{"formula": "lanthanum and fluorine co-doped monoclinic HfO2 (P21/c) with cation-site and anion-site dopant fractions of 3.12% and 1.56% respectively", "case": "no applied stress, one SQS realization with cell contents Hf31LaO63F", "xc": "HSE06 on r²SCAN+rVV10 geometries", "remark": "not checked against measurements", "ΔE relative to the polar Pca2_1 phase [meV per formula unit]": -60.6}